transition-state theory on rev-vdW-DF2//r²SCAN+rVV10 run on pristine Cu(110), reaction [C6H6N]* + HfCl4 → Cl* + [C6H6N]HfCl3* at a full inhibitor layer of aniline (bound by aniline → C6H6N* + ½ H2; 3.7 per nm²), cell footprint 1.08 nm², gas pressure set to 10 Pa (remark: not checked against measurements; the top may be a constrained point on the way into the layer; with estimated vibrations) finished: log10 of the first-order rate constant for reaction of the adsorbed species, in s⁻¹, at 250 °C = 5.4
transition-state theory on HSE06-D3(BJ)//r²SCAN+rVV10 run on amorphous MoO3 with 4.1 OH per nm² (a model of molybdenum's native oxide), carrying the product of MoOCl4 → MoOCl3* + Cl*, reaction MoOCl3* + H2 → MoHCl3(OH)*, cell footprint 1.46 nm², gas pressure set to 10 Pa (remark: not checked against measurements; one patch of a glass that a learned potential made; the precursor's own reaction is doubtful; with estimated vibrations) finished: log10 of the first-order rate constant for reaction of the adsorbed species, in s⁻¹, at 250 °C = -13.1
HSE06-D3(BJ)//r²SCAN+rVV10 run on amorphous SiO₂ surface with a Si-CH₃ density of 4.1 nm⁻², reaction Hf(NEtMe)4 → Hf(NEtMe)3* + NEtMe* (opening one of the surface's Si-O bonds; Hf(NEtMe)4 = tetrakis(ethylmethylamido)hafnium), 1.45 nm² periodic slab model (remark: r2SCAN+rVV10 missed its lab check on barriers; a lower path may exist; may include the release of crowding strain; one patch of a glass that a learned potential made; the saddle covers only part of the step; the slab may have a lower form) finished: activation barrier relative to the adsorbed state = 1.79 eV, ΔETS (vs. separated reactants) = 0.77 eV
transition-state theory on optB88-vdW//r²SCAN+rVV10 run on bare W(110), HfI4 adsorbed on a full inhibitor layer of aniline (bound by aniline → C6H6N* + ½ H2; 2.7 per nm²), 1.48 nm² cell, gas at 10 Pa (remark: not checked against measurements; with estimated vibrations) finished: log10 of the equilibrium fractional coverage of the molecular (non-dissociated) precursor state at 250 °C, ignoring its reactions = -5.5
r²SCAN+rVV10 run on amorphous Al₂O₃ with 7.2 OH/nm², Mo(CO)6 adsorbed on a full inhibitor layer of octylphosphonic acid (bound by OctPO3H2 → OctPO3H2*; 4.5 per nm²), 1.11 nm² periodic slab model (remark: not checked against measurements; one patch of a glass that a learned potential made; the reference layer relaxed to a lower form; the slab has a lower form) finished: adsorption energy of the intact molecule, negative when bound = -0.52 eV
r²SCAN+rVV10 run on bare TaN(100) (cubic, distorted), reaction HfCl4 → HfCl3* + Cl* at a full inhibitor layer of (dimethylamino)trimethylsilane (bound by SiMe3(NMe2) → SiC5H14N* + ½ H2; 1.9 per nm²), less one molecule per cell,, 1.54 nm² periodic slab model (remark: its electronic state is in doubt; the ideal slab's distortion is peculiar to this cell) finished: Bader atomic charge of the Ta atom taking part in the reaction, at the transition state = 1.55 e, Bader atomic charge of the N atom taking part in the reaction, at the transition state = -1.59 e, Bader atomic charge of the Hf atom taking part in the reaction, at the transition state = 2.12 e, Bader atomic charge of the Cl atom taking part in the reaction, at the transition state = -0.71 e
transition-state theory on r²SCAN+rVV10 run on 0.25 ML O(hcp)/Ru(0001) in the (2×2) phase, reaction Hf(MeCp)2Me(OMe) → Hf(MeCp)2Me* + OMe* (Hf(MeCp)2Me(OMe) = methoxo(methyl)bis(methylcyclopentadienyl)hafnium), cell footprint 1.01 nm², gas pressure set to 10 Pa (remark: this method missed its lab check on sticking probabilities; a lower path may exist; crowded by its periodic images; with estimated vibrations) finished: log10 of the forward prefactor in s⁻¹ at 250 °C, with the adsorbed state as the initial state = 13.4, log10 of the first-order rate constant for reaction of the adsorbed species, in s⁻¹, at 250 °C = 7.3
r²SCAN+rVV10 run on pristine Pt(111), H2O adsorbed on a full inhibitor layer of acetylacetone (enol) (bound by Hacac → C5H7O2* + ½ H2; 2.4 per nm²), 1.67 nm² periodic slab model (remark: this method missed its lab check on layers' densities and losses) finished: adsorption energy of the intact molecule, negative when bound = -0.46 eV
transition-state theory on optB88-vdW//r²SCAN+rVV10 run on amorphous HfO₂ with 6.7 OH/nm², reaction O-H* + HfCl4 → O-HfCl3* + HCl at a full inhibitor layer of phenylphosphonic acid (bound by PhPO3H2 + OH* → PC6H5O3* + H* + H2O; 3.3 per nm²), less one molecule per cell,, cell footprint 1.19 nm², gas pressure set to 10 Pa (remark: not checked against measurements; from a constrained structure, not a true saddle; one patch of a glass that a learned potential made; the true top may be higher; with estimated vibrations) finished: base-10 logarithm of the per-site net rate in s⁻¹ at 150 °C, assuming no competing reactions = -0.1, base-10 logarithm of the per-site net rate in s⁻¹ at 250 °C, assuming no competing reactions = 2.3, base-10 logarithm of the per-site net rate in s⁻¹ at 350 °C, assuming no competing reactions = 3.0
HSE06-D3(BJ)//r²SCAN+rVV10 run on w-CoO(0001) with a bridging OH density of 5.7 × 10¹⁴ cm⁻² (Co native oxide model), reaction C6H11* + H2O → C6H12O + H* at a full inhibitor layer of 3-hexyne (bound by hexyne + H* → C6H11*; 2.8 per nm²), 1.40 nm² periodic slab model (remark: r2SCAN+rVV10 missed its lab check on layers' densities and losses; a higher saddle may lie on the way; a lower path may exist; includes a rearrangement of the surface) finished: activation barrier relative to the adsorbed state = 2.28 eV
transition-state theory on r²SCAN+rVV10 run on bare TiN(100) slab, reaction [C4H9S]* + LaCp3 → C5H5* + [C4H9S]La(C5H5)2 (LaCp3 = tris(cyclopentadienyl)lanthanum) at a full inhibitor layer of butanethiol (bound by BuSH → C4H9S* + ½ H2; 5.6 per nm²), cell footprint 1.78 nm², gas pressure set to 10 Pa (remark: not checked against measurements; an inhibitor lifts off the surface, over an unknown barrier; from a constrained structure, not a true saddle; the final products' energy is unknown; the reference layer relaxed to a lower form; with estimated vibrations) finished: base-10 logarithm of the per-site net rate in s⁻¹ at 150 °C, assuming no competing reactions = -47.3, base-10 logarithm of the per-site net rate in s⁻¹ at 250 °C, assuming no competing reactions = -38.5, base-10 logarithm of the per-site net rate in s⁻¹ at 350 °C, assuming no competing reactions = -32.5
optB88-vdW//r²SCAN+rVV10 run on disordered RuO₂ layer on Ru(0001), with 3.8 OH per nm² (a model of ruthenium's native oxide), reaction C4H9S* + H2 → BuSH + H* at a full inhibitor layer of butanethiol (bound by BuSH + OH* → C4H9S* + H2O; 3.8 per nm²), 1.57 nm² periodic slab model (remark: r2SCAN+rVV10 missed its lab check on layers' densities and losses; a structure isn't fully relaxed; its electronic state is in doubt; one patch of a glass that a learned potential made) finished: activation barrier relative to the adsorbed state = 1.15 eV, ΔETS (vs. separated reactants) = 0.92 eV
transition-state theory on optB88-vdW//r²SCAN+rVV10 run on Si(100)-(2×1) with one Si–NH₂ and one Si–H per dimer and all Si–NH₂ sites along the same edge of the row, MoO2Cl2 adsorbed, 1.18 nm² periodic slab model (remark: not checked against measurements) finished: activation energy for molecular desorption from the Arrhenius equation at 250 °C = 1.08 eV, lg(k_des/s⁻¹), molecular desorption, T = 150 °C = 5.9, lg(k_des/s⁻¹), molecular desorption, T = 250 °C = 8.4, lg(k_des/s⁻¹), molecular desorption, T = 350 °C = 10.1, lg(k_des/s⁻¹), molecular desorption, T = 450 °C = 11.3
HSE06-D3(BJ)//r²SCAN+rVV10 run on rutile SnO₂(110) terminated by 4.7 terminal and 4.7 bridging OH groups per nm², tetrakis(dimethylamido)hafnium adsorbed, 1.29 nm² periodic slab model (remark: not checked against measurements; a lower, reacted state exists; an electron probably moves on adsorption; its electronic state is in doubt; sensitive to the slab's thickness) finished: adsorption energy of the intact molecule, negative when bound = -0.91 eV
optB88-vdW//r²SCAN+rVV10 run on pristine Co(0001), reaction Hf(MeCp)2Me2 → Hf(MeCp)Me2* + MeCp* (Hf(MeCp)2Me2 = dimethylbis(methylcyclopentadienyl)hafnium), 1.47 nm² periodic slab model (remark: not checked against measurements) finished: energy of the adsorbed products relative to the separated reactants = -2.07 eV
transition-state theory on optB88-vdW//r²SCAN+rVV10 run on La₂O₃(0001) (hexagonal, hydroxylated, 10.0 OH/nm²), reaction MoO2Cl2 → MoO2Cl* + Cl*, cell footprint 1.20 nm², gas pressure set to 10 Pa (remark: r2SCAN+rVV10 missed its lab check on sticking probabilities; a higher saddle may lie on the way; an unconfirmed saddle; includes a surface proton's move; other bonds change too; the product can fall back, so it assumes a further step that takes 1 s; the product is barely a minimum; the slab has a lower form; the surface has many forms, and lower ones may exist; with estimated vibrations) finished: base-10 logarithm of the per-site net rate in s⁻¹ at 150 °C, assuming no competing reactions = -0.2, base-10 logarithm of the per-site net rate in s⁻¹ at 250 °C, assuming no competing reactions = -0.1, base-10 logarithm of the per-site net rate in s⁻¹ at 350 °C, assuming no competing reactions = 0.0, base-10 logarithm of the per-site net rate in s⁻¹ at 450 °C, assuming no competing reactions = 0.0
transition-state theory on optB88-vdW//r²SCAN+rVV10 run on pristine Mo(110), reaction [C5H13O2Si]* + Mo(CO)6 → [C5H13O2Si]Mo(CO)5* + CO at a full inhibitor layer of trimethoxy(propyl)silane (bound by Si(nPr)(OMe)3 → SiC5H13O2* + CH2O* + ½ H2; 2.0 per nm²), cell footprint 1.54 nm², gas pressure set to 10 Pa (remark: not checked against measurements; from a constrained structure, not a true saddle; the top may be a constrained point on the way into the layer; with estimated vibrations) finished: log10 of the first-order rate constant for reaction of the adsorbed species, in s⁻¹, at 250 °C = 1.0, base-10 logarithm of the reactive sticking coefficient, 250 °C = -10.0
transition-state theory on r²SCAN+rVV10 run on amorphous Ta₂O₅ with 4.7 OH/nm², reaction O-H* + MoCp2H2 → O-MoH2(C5H5)* + CpH (MoCp2H2 = bis(cyclopentadienyl)dihydridomolybdenum), cell footprint 1.27 nm², gas pressure set to 10 Pa (remark: this method missed its lab check on sticking probabilities; one patch of a glass that a learned potential made; the slab has a lower form; with estimated vibrations) finished: log10 of the forward prefactor in s⁻¹ at 250 °C, with the adsorbed state as the initial state = 12.9, log10 of the first-order rate constant for reaction of the adsorbed species, in s⁻¹, at 250 °C = -6.2